PET-MAD-S 1.6 (machine-learned potential) predicts that Ge2BiSbSe6 (Cm) has a softest optical mode frequency at q = 0 (negative if unstable) of 34.01 cm-1.